First-principles data

1. Ge5 Si1 (space group P3m1), -2% isotropic strain within the (0001) plane: PBEsol lowest q = 0 optical phonon frequency ν_opt (minus sign if imaginary) 54.57 cm⁻¹
2. B1 Cl1 N2 Na4 (space group P4/mmm): PET-OMat-S (machine-learned potential) lowest q = 0 optical phonon frequency ν_opt (minus sign if imaginary) 82.76 cm⁻¹
3. Bi1 In2 Sb1 Te4 (space group C2/m): PET-MAD-S 1.6 (machine-learned potential) lowest q = 0 optical phonon frequency ν_opt (minus sign if imaginary) 47.84 cm⁻¹
4. Ga1 Lu1 O3 (space group Cm): MACE-MPA-0+D3(BJ) (machine-learned potential) (remark: doubtful: the cells may differ in a second way, such as a distortion that only some of them made, so their differences needn't come from the stated change) lowest q = 0 optical phonon frequency ν_opt (minus sign if imaginary) 78.65 cm⁻¹
5. CuAu-ordered GaAlN2 (space group P-4m2), +1% biaxial strain in the (001) plane: MACE-MPA-0+D3(BJ) (machine-learned potential) lowest q = 0 optical phonon frequency ν_opt (minus sign if imaginary) 247.3 cm⁻¹
6. In1 Na1 Se2 (space group R-3m): PET-OMat-S+D3(BJ) (machine-learned potential) lowest q = 0 optical phonon frequency ν_opt (minus sign if imaginary) 94.80 cm⁻¹
7. Zn4S2SeTe (space group Pmm2): MACE-MPA-0 (machine-learned potential) lowest q = 0 optical phonon frequency ν_opt (minus sign if imaginary) 44.09 cm⁻¹
8. rock-salt TiN (space group Fm-3m), +1.5% biaxial strain in (001), no Poisson relaxation: MEAM (force field) lowest q = 0 optical phonon frequency ν_opt (minus sign if imaginary) 421.3 cm⁻¹
9. L12 PdPt₃: LDA lowest q = 0 optical phonon frequency ν_opt (minus sign if imaginary) 132.4 cm⁻¹
10. rock-salt AlN, under +1.2% shear between [001] and [110]: PBEsol (remark: doubtful: differences from other cells or methods may come from unequal k-meshes, smearings or other settings) lowest q = 0 optical phonon frequency ν_opt (minus sign if imaginary) 464.6 cm⁻¹
11. ordered Sc₀.₅Ga₀.₅N (space group P3m1), at the lattice parameters of ScAlN₂: PBEsol lowest q = 0 optical phonon frequency ν_opt (minus sign if imaginary) 146.4 cm⁻¹, mean clamped-ion dielectric constant 6.538
12. C2 Mo1 Si1 Ti2 (space group P6₃mc): PET-MAD-S 1.6 (machine-learned potential) lowest q = 0 optical phonon frequency ν_opt (minus sign if imaginary) 79.85 cm⁻¹
13. Mo1 S5 Zr1 (space group I4mm): PET-MAD-S 1.6 (machine-learned potential) lowest q = 0 optical phonon frequency ν_opt (minus sign if imaginary) -61.93 cm⁻¹
14. Cu1 In2 (space group P-3m1): PBEsol lowest q = 0 optical phonon frequency ν_opt (minus sign if imaginary) 60.32 cm⁻¹
15. Fe1 Mn1 Ni1 Pt1 (space group Cmmm): PET-OMat-S (machine-learned potential) lowest q = 0 optical phonon frequency ν_opt (minus sign if imaginary) 75.41 cm⁻¹
16. ordered Sn₀.₅Ge₀.₅O₂ (space group P2₁/c), +0.8% isotropic strain within the (001) plane: PBEsol lowest q = 0 optical phonon frequency ν_opt (minus sign if imaginary) 58.01 cm⁻¹
17. Na2LiF3 (space group P-3m1), -1% biaxial strain in the (0001) plane: PBE lowest q = 0 optical phonon frequency ν_opt (minus sign if imaginary) 128.7 cm⁻¹
18. Nb1 P1 (space group I4₁md), pressure: 2 GPa: PET-OMAD-S+D3(BJ) (machine-learned potential) lowest q = 0 optical phonon frequency ν_opt (minus sign if imaginary) 181.8 cm⁻¹
19. Al2 Ga1 (space group P-3m1), +1.2% isotropic strain within the (0001) plane: PET-OMat-S (machine-learned potential) lowest q = 0 optical phonon frequency ν_opt (minus sign if imaginary) 69.91 cm⁻¹
20. ordered Hg₀.₅Zn₀.₅Se₀.₅Te₀.₅ (space group P3m1), -1.5% isotropic strain within the (11-20) plane: PET-OMat-S (machine-learned potential) lowest q = 0 optical phonon frequency ν_opt (minus sign if imaginary) 25.60 cm⁻¹
21. ordered Cd₀.₅Zn₀.₅O (space group R3m), -1% isotropic strain within the (11-20) plane: PBE lowest q = 0 optical phonon frequency ν_opt (minus sign if imaginary) 61.94 cm⁻¹
22. ordered Mg₀.₅Zn₀.₅O (space group P3m1), +1.5% isotropic strain within the (0001) plane: LDA lowest q = 0 optical phonon frequency ν_opt (minus sign if imaginary) 139.2 cm⁻¹, mean clamped-ion dielectric constant 3.796, polarization-averaged long-wavelength refractive index 1.948
23. ordered RbCuCl₁.₅Br₁.₅ (space group Cm): PET-OMat-S (machine-learned potential) lowest q = 0 optical phonon frequency ν_opt (minus sign if imaginary) -66.43 cm⁻¹
24. 1T-HfSe₂ (space group P-3m1), under +3.6% shear between [11-20] and [0001]: PBE+D3(BJ) lowest q = 0 optical phonon frequency ν_opt (minus sign if imaginary) 97.24 cm⁻¹